Computed values

## gas-phase dissociation ZnH(NEt2) → ZnH + NEt2
PBE0-D3(BJ)//ωB97X-D3(BJ) results
remark: not checked against measurements
dissociation energy at 0 K: 2.89 eV

## tetragonal (P42/nmc) Hf0.5Zr0.5O2 with Nd on 12.5% of the cation sites and compensating vacancies on 3.12% of the O sites, stress-free, one quasi-random Hf14Zr14Nd4O62 cell
GGA-PBEsol results
remark: the same calculation in r2SCAN+rVV10 missed its lab check; the tetragonal cell is distorted, and is tetragonal only on average
average clamped static dielectric constant: 38.4
lowest principal static dielectric constant at constant strain: 27.2
middle eigenvalue of the static dielectric tensor at fixed strain: 38.6
ε_max^S (static, largest principal value): 49.4

## hydrogen-occupied oxygen vacancy (one H) in a-In-Ga-Zn-O, metal atomic ratio In:Ga:Zn = 2:1:1
HISS results
remark: a learned potential made the glass; not checked against measurements
site-to-site spread (SD) of the lowest single-jump barrier, metal-site H to OH, q = +1: 0.35 eV
σ(Ea,min) over sites for a single metal-to-metal H hop, q = +1: 0.62 eV

## rhodium thermal ALD on the Rh(111) surface by alternating Rh(CH2CHCH2)3 and HCOOH pulses, doses: 10 Pa for 2 s then 100 Pa for 10 s, with 5 s purges
a mean-field microkinetic model on RPBE//rev-vdW-DF2 (worse than guessing on published processes) results
remark: this model missed its lab check; the model has no sink for the precursor's carbon, so any that stays limits growth; no growth of Rh; that may be false, as this functional puts deposition too far uphill
net growth per cycle of rhodium at a deposition temperature of 100 °C: 0.00 atoms/nm²
net growth per cycle of rhodium at a deposition temperature of 200 °C: 0.00 atoms/nm²
net growth per cycle of rhodium at a deposition temperature of 300 °C: 0.00 atoms/nm²
net growth per cycle of rhodium at a deposition temperature of 400 °C: 0.00 atoms/nm²

## rock salt Al0.75Sc0.25N with Gd on 4.17% of the cation sites, stress-free, one quasi-random Al34Sc12Gd2N48 cell
HSE06 on r2SCAN+rVV10 geometries results
remark: this method missed its lab check; 4f levels left out
computed energy gap (counting any defect levels): 2.47 eV

## the reaction CO2* → CO* + O* on Ru(10-15) precovered with 8.9 O per nm², 1.35 nm² cell
harmonic transition-state theory on RPBE//rev-vdW-DF2 results
remark: the layer rearranges into a higher form than its reference, and a lower one may exist; the barrier may be too high, as the path starts above the reactants' lowest state; the search may have missed a lower arrangement of the layer
300 °C reverse rate constant per site at unit coverages, log10(k/s⁻¹): 7.1

## sinoite (disilicon dinitride oxide), V_O-V_O associate, charge -1, spin 1/2, about Cs symmetry, nucleus: Si with 3 N at 1.76 to 1.80 Å and 1 Si at 2.44 Å, 2.85 Å from the atom with the most spin, mean of 2 alike
DD-PBE0 on HSE06 geometries results
site spin magnetisation (Voronoi-cell integration): 0.152 electrons

## the gas-phase dissociative ionization e⁻ + SiCpCl → SiCl + Cp⁺ + 2 e⁻
B2GP-PLYP-D3(BJ)//ωB97X-D3(BJ) results
remark: not checked against measurements
thermodynamic energy threshold E_thr at 0 K: 11.41 eV

## bare, distorted (100) surface of cubic TaN, surface Ta atom (bonded to 5 N, and to O of the adsorbate; 0.7 Å below the adsorbate-free surface's top heavy atom; one of 2 alike) beside intact adsorbed Mo(CO)6, 0.65 nm⁻² coverage
PBEsol ΔSCF on r2SCAN+rVV10 geometries results
remark: its lab check passed, but had no case like this; the thin slab distorts; the surface is metastable, as it has a lower form; the slab is probably too thin, so it may be 0.4 eV off; its calibration, in a metal, may not carry over
Ta 4f7/2 binding energy (referenced to the Fermi level, calibrated to one measured line): 23.92 eV

## gaseous HiPr-amd, 10 Pa in 100 Pa of N2, HiPr-amd: N,N'-diisopropylacetamidine
unimolecular rate theory on ωB97M-V//PBE0-D3(BJ) results
remark: this method missed its lab check on main-group rates; faster routes may be missing
log10 of the total first-order rate constant for one-step unimolecular decomposition, in s⁻¹, at 100 °C: -19.8
log10 of the total first-order rate constant for one-step unimolecular decomposition, in s⁻¹, at 200 °C: -12.9
log10 of the total first-order rate constant for one-step unimolecular decomposition, in s⁻¹, at 300 °C: -8.1
log10 of the total first-order rate constant for one-step unimolecular decomposition, in s⁻¹, at 400 °C: -4.1
temperature needed for one-step unimolecular decomposition at a total rate of 0.01 s⁻¹: 465 °C

## BaRhGe3 [I4mm, No. 107], at the r2SCAN equilibrium geometry
PBEsol + Boltzmann transport with a constant mean free path results
remark: not checked against measurements
[ρ(B) − ρ(0)]/ρ(0) (orbital, B ⊥ J, mean of three axes, Bλ = 100 T nm): 1.1 %
[ρ(B) − ρ(0)]/ρ(0) (orbital, B ⊥ J, mean of three axes, Bλ = 1000 T nm): 29 %
longitudinal orbital magnetoresistance Δρ/ρ at Bℓ = 100 T nm, averaged over three axes: 0.46 %
longitudinal orbital magnetoresistance Δρ/ρ at Bℓ = 1000 T nm, averaged over three axes: 12 %

## short-circuited Ta(110)/HfO2(001)/Ta(110) capacitor with a polar Pca2_1 film, 8 cation planes thick, bcc Ta strained to fit the film, abrupt single-domain model, polarization counted from cubic fluorite, at the interface that the polarization points toward
r2SCAN+rVV10 results
remark: not checked against measurements
distance between the film's outermost cation plane and the first electrode plane: 2.63 Å
first-layer buckling of the electrode: 0.69 Å
areal Bader charge density of the nearer half of the electrode: 0.78 e/nm²
mean Bader charge on the outermost oxygen atoms of the film: -1.32 e
largest outward offset of the film's O from its terminal cation layer: 1.04 Å

## amorphous sp²-bonded BN, one NH3 molecule, at one cell's lowest site, centred 2.39 Å from the nearest atom of the undisturbed glass, closest contact N to B 1.55 Å, at rest
r2SCAN+rVV10 results
remark: the glass is a bond-switching model; bonds of the glass change; for the intact gas, which may also react with the glass; counted from a lower form of the glass
7th largest harmonic wavenumber of the guest species with the host immobilized: 990 cm-1
8th largest harmonic wavenumber of the guest species with the host immobilized: 920 cm-1
9th largest harmonic wavenumber of the guest species with the host immobilized: 610 cm-1
10th largest harmonic wavenumber of the guest species with the host immobilized: 470 cm-1
11th largest harmonic wavenumber of the guest species with the host immobilized: 300 cm-1
12th largest harmonic wavenumber of the guest species with the host immobilized: 300 cm-1

## hydroxylated (-111) surface of monoclinic HfO2 with 2.3 terminal and 2.3 bridging OH groups per nm², I atom (in HHfI2O; bonded to Hf) of the adsorbed product of the step O-HfI3* + H2O → O-HfI2(OH)* + HI (earlier: HfI4 binds at O-H and loses I as HI), 0.76 nm⁻² coverage
r2SCAN+rVV10 results
remark: the product may have lower forms
d(I–Hf): 2.75 Å
height h above the top non-H atom of the adsorbate-free slab: 3.0 Å

## the gas-phase insertion MoOCl4 + SiF2 → MoO(SiClF2)Cl3
CCSD(T)//ωB97X-D3(BJ) results
remark: the same calculation in ωB97M-V missed its lab check on transition metals' reaction enthalpies
enthalpy change from reactants to products at 298 K: -195.3 kJ mol⁻¹

## the reaction SiHCl* → SiCl* + H* on Si-terminated PtSi(011) (axes b < a < c)
rev-vdW-DF2 results
remark: this method missed its lab check
activation energy from the adsorbed reactant: 0.46 eV

## the aqueous cleavage of the Si-O bond of Si(CH=CH2)(OH)2-OSiH3 (a cluster model of a low-k film or a silane's monolayer) by water, 3 further explicit waters, in pure water, associative path
ωB97M-V/C-PCM//B3LYP-D4 results
remark: this method missed its lab check
activation free energy at 25 °C (largest rise from the reactants or any earlier minimum): 105.0 kJ mol⁻¹
decadic logarithm of the Eyring–Polanyi rate per bond in s⁻¹ at 25 °C in neat water: -5.6

## fluorinated wurtzite ZnO(10-10), with 11.9 F per nm²
r2SCAN+rVV10 results
remark: the surface is metastable, as it has a lower form; a thin slab's edges, which may be those of its other face
VBM energy with respect to the vacuum level: -7.93 eV
conduction band minimum relative to the vacuum level: -6.15 eV

## otherwise clean Si(001)-2×1, reaction Cl* + H* → HCl(g) (recombinative desorption) at the two atoms of one dimer (Si-Cl and C-H), 2.36 nm² cell
r2SCAN+rVV10 results
zero-point energy difference between transition state and initial state: -0.13 eV
ΔZPE of reaction (to separated products): -0.15 eV

## Al(NMe2)3 adsorbed on amorphous SiO2 with 4.1 OH per nm², undissociated, 0.69 molecules/nm²
ωB97M-V//r2SCAN+rVV10 results
remark: the same calculation in r2SCAN+rVV10 missed its lab check; one small patch, and a learned potential made the glass; counts from the monomer, though the vapour can be largely dimers; the surface is metastable, as it has a lower form; at best metastable, as a reacted form is lower in r2SCAN+rVV10
adsorbate binding energy Eb (more negative = stronger binding): -1.59 eV

## lone Pb atom on a substrate-free pristine 1T-HfSe2 single layer
RPBE on r2SCAN+rVV10 geometries results
remark: the same calculation in r2SCAN+rVV10 missed its lab check; may not be converged
binding energy at the most stable site, relative to the free atom (positive = bound): 1.55 eV
ETS (through-sheet penetration, free atom = 0): 2.29 eV

## the gas-phase silylation SiH3I + SiH4 → Si2H6 + HI
PBE0-D3(BJ)//ωB97X-D3(BJ) results
remark: not checked against measurements
enthalpy change from reactants to products at 298 K: 70.1 kJ mol⁻¹

## the gas-phase reaction MoCl2(OiPr)3 → MoCl2(OiPr)2 + OiPr
a collision-limit estimate on PBE0-D3(BJ) results
remark: not checked against measurements
log10 k∞ (s⁻¹), upper bound, 200 °C: -8.8
log10 k∞ (s⁻¹), upper bound, 300 °C: -3.7
log10 k∞ (s⁻¹), upper bound, 400 °C: -0.2

## amorphous InGaZnO4 of low density (5.53 g/cm³), O atom (bonded to 1 In and 2 Zn; to 2 In and 2 Zn without the defect; 2.94 Å from the defect) at an O vacancy holding one H (charge -1; as H on metal; the missing O was bonded to 1 In, 1 Ga and 2 Zn; nearest metals Zn at 1.9 Å, Ga at 1.9 Å, In at 2.3 Å, Zn at 2.4 Å and Ga at 3.5 Å)
LAK on r2SCAN geometries results
remark: such values missed their lab check; a learned potential made the glass; it may ionize in a larger cell; metals trap two of the electrons, and in HSE06 such forms are almost never as stable as charge +1
C_Q(¹⁷O): 4.65 MHz